| Crystal | Space group | System | Theory | Remark | Quadrupolar coupling constant CQ of ¹¹⁵In [MHz] | net unpaired spin inside the atomic Voronoi polyhedron [electrons] |
|---|---|---|---|---|---|---|
| InGaZnO4 (IGZO) | P2/m, no. 10 | Zn vacancy adjacent to a Zn vacancy, Ga and Zn ordered in rows, charge -1, spin 1/2, about C1 symmetry, nucleus: In with 5 O at 2.09 to 2.18 Å, 3.23 Å from the atom with the most spin | PBEsol on HSE06 geometries | - | 261 | 0.003 |
| c-indium(III) oxide | - | O-site F adjacent to an In vacancy, charge -1, spin 1/2, on the In site with 6 O at a mean 2.19 Å, about C1 symmetry, nucleus: In with 6 O at 2.08 to 2.22 Å, 2.17 Å from the atom with the most spin | DD-PBE0 on HSE06 geometries | this charge is never the stable one | -177 | -0.008 |